Simulation summary

With DFT (r2SCAN), we obtain for the neutral Sr vacancy (V_Sr) (12-fold site) in Sr3Zn2Sn2 [Immm] (35-atom supercell) an electronic density of states near the Fermi level (within about 0.4 eV) of 0.484 states/eV per atom.
With optB86b-vdW, we obtain for S at the Te position (S_Te) in Sb3Te2Se2 [C2/m] (with 12.5% sulfur) (remark: doubtful: the cells may differ in a second way, such as a distortion that only some of them made, so their differences needn't come from the stated change) an electronic density of states near the Fermi level (within about 0.4 eV) of 0.335 states/eV per atom.